First-principles data

We ran PW6B95-D3(BJ)//ωB97X-D3(BJ) on the reactant complex of the gas-phase insertion Al(CH3)2Cl + SiCl2 → Al(SiCl2CH3)(CH3)Cl (singlet) (remark: not checked against measurements) and found that its enthalpy relative to the separated reactants at 298 K is -87.3 kJ/mol.
When the product complex of the gas-phase ligand exchange Cu(dmap)2 + Si2H6 → CuH(dmap) + CH3N(CH3)CH2CH(CH3)OSiH2SiH3 (doublet; dmap: 1-dimethylamino-2-propoxide) is calculated with ωB97M-V//ωB97X-D3(BJ) (remark: not checked against measurements), the enthalpy relative to the separated reactants at 298 K is -42.4 kJ/mol.
When the reactant complex of the gas-phase reaction Al(CH3CH(CH3)O)(CH3)2 + Si(NH2)4 → Al(NHSi(NH2)3)(CH3CH(CH3)O)(CH3) + CH4 (singlet; second reactant: a molecular model of an amino group; surface modeled: silicon nitride) is calculated with r²SCAN-D4//ωB97X-D3(BJ) (remark: not checked against measurements), the enthalpy relative to the separated reactants at 298 K is -119.9 kJ/mol.
When the product complex of the gas-phase protolysis Cu(hfac)(vtms) + HCl → Cu(vtms)Cl + Hhfac (singlet; Hhfac: hexafluoroacetylacetone (enol), hfac: hexafluoroacetylacetonate, vtms: vinyltrimethylsilane, SiC5H12) is calculated with PBE0-D3(BJ)//ωB97X-D3(BJ) (remark: not checked against measurements), the enthalpy relative to the separated reactants at 298 K is -26.4 kJ/mol.